Calculated properties

MACE-MPA-0 (machine-learned potential) run on orthorhombic RuCoPtAg (Pmmm) finished: G_H = 81.29 GPa, Young's modulus (Voigt–Reuss–Hill average) = 213.7 GPa, ν_H = 0.314, longitudinal acoustic velocity (polycrystalline average) = 4.763 km s⁻¹, v_t (polycrystal) = 2.479 km s⁻¹, Debye temperature from elastic constants = 338.5 K
PET-MAD-S 1.6 (machine-learned potential) run on monoclinic CoGe (C2/m), +0.8% biaxial strain in the (001) plane finished: strain energy = 1.567 meV per atom, mean in-plane normal stress in the tension-positive convention = 2.356 GPa
GGA-PBE run on La2ZnTi3O10 (I-4m2), -0.5% biaxial strain in the (001) plane finished: length of lattice vector a = 3.822 Å, cell length c = 27.61 Å, mass per unit volume = 5.327 g/cc, average nearest-neighbor distance ⟨d_NN⟩ = 1.988 Å, minimum first-shell coordination distance d_min of La = 2.509 Å, largest La–ligand distance in the first coordination shell = 2.932 Å
GGA-PBEsol run on fluorite-type PtSn2 (Fm-3m) (remark: without LO-TO splitting) finished: highest optical phonon frequency at Γ = 144 cm^-1